the oxidation of the Si–H bond in the silicon cluster model Si(SiH<sub>3</sub>)F<sub>2</sub>–H by HO<sub>2</sub>⁻ in aqueous solution (extra explicit H2O: 3, etchant: 1 mol/L, reaction type: multistep oxidation) was studied in r2SCAN-D4/SMD//B3LYP-D4 (remark: this method missed its lab check; the change with temperature is unreliable), where its per-bond log10 TST rate (rate in s⁻¹) for 1 M etchant at T = 80 °C equals 8.8. Within HSE06 on r2SCAN+rVV10 geometries, strontium-doped HfO<sub>2</sub> in the polar Pca2_1 phase, Sr on 6.25% of cation sites with compensating V_O on 3.12% of O sites ((001) growth plane, +2% biaxial strain, disorder represented by a single quasi-random Hf<sub>30</sub>Sr<sub>2</sub>O<sub>62</sub> supercell) (remark: not checked against measurements) is found to have a calculated band gap (counting any defect levels) of 5.11 eV. the gas-phase reaction Sb(vinyl)3 → Sb(vinyl)2 + vinyl was studied in PBE0-D3(BJ) (remark: not checked against measurements), where its enthalpy of bond dissociation at 298 K equals 256.5 kJ mol⁻¹ and its entropy of reaction at 298 K and 1 bar equals 168 J/(mol K). Within a collision-limit estimate on ωB97M-V//PBE0-D3(BJ), the gas-phase reaction AlCpMe2 → AlMe2 + Cp (remark: not checked against measurements) is found to have a log10 of an upper bound on the high-pressure rate constant in s⁻¹ at 200 °C of -18.8, a log10 of an upper bound on the high-pressure rate constant in s⁻¹ at 300 °C of -12.1 and a log10 of an upper bound on the high-pressure rate constant in s⁻¹ at 400 °C of -7.4.